Simulation summary

According to r2SCAN, GeSiO4 in I-4, No. 82 has a volume per atom of 15.3 Å3/atom.
According to r2SCAN+rVV10, MgSn3Zn2O6 in P3m1, No. 156 has a volume per atom of 15.8 Å3/atom.